orthorhombic BaAl4O7 in Pnma, orthorhombic
functional: DFT-r2SCAN
spontaneous polarization: 0.0 μC/cm²

monoclinic K3Na2LiTeO6 in Cc, monoclinic
functional: DFT-r2SCAN
spontaneous polarization: 12.1 μC/cm²
barrier height for polarisation switching, upper bound: 1.9 meV atom⁻¹
polar double-well depth (upper bound): 1.9 meV atom⁻¹
upper limit of the intrinsic coercive field: 4.4 MV/cm
excess energy of the non-polar reference phase over the polar crystal: 1.9 meV atom⁻¹

MgCd2Se2S in Cmc21
functional: r2SCAN+rVV10
spontaneous polarization: 51.3 μC/cm²
barrier height for polarisation switching, upper bound: 81.8 meV atom⁻¹
polar double-well depth (upper bound): 81.8 meV atom⁻¹
upper limit of the intrinsic coercive field: 25.1 MV/cm
excess energy of the non-polar reference phase over the polar crystal: 81.8 meV atom⁻¹

monoclinic Bi6CoO8(SO4)2 in C2, monoclinic
functional: r2SCAN+U
spontaneous polarization: 39.5 μC/cm²
barrier height for polarisation switching, upper bound: 38.6 meV atom⁻¹

MgVO3 in Cmcm
functional: r2SCAN+U
spontaneous polarization: 0.0 μC/cm²

orthorhombic Zr6O11 in Pmm2, orthorhombic
functional: DFT-r2SCAN
spontaneous polarization: 3.7 μC/cm²
barrier height for polarisation switching, upper bound: 29.7 meV atom⁻¹
polar double-well depth (upper bound): 29.7 meV atom⁻¹
upper limit of the intrinsic coercive field: 201 MV/cm
excess energy of the non-polar reference phase over the polar crystal: 29.7 meV atom⁻¹

orthorhombic Sr2InGaO5 in Cmc21, orthorhombic
functional: DFT-r2SCAN
spontaneous polarization: 42.6 μC/cm²
barrier height for polarisation switching, upper bound: 99.0 meV atom⁻¹
polar double-well depth (upper bound): 99.0 meV atom⁻¹
upper limit of the intrinsic coercive field: 43.8 MV/cm
excess energy of the non-polar reference phase over the polar crystal: 99.0 meV atom⁻¹

rhombohedral MnIn2SnO6 in R3, rhombohedral
functional: r2SCAN+U
spontaneous polarization: 89.0 μC/cm²
barrier height for polarisation switching, upper bound: 147 meV atom⁻¹
polar double-well depth (upper bound): 64.2 meV atom⁻¹
upper limit of the intrinsic coercive field: 72.2 MV/cm
excess energy of the non-polar reference phase over the polar crystal: 64.2 meV atom⁻¹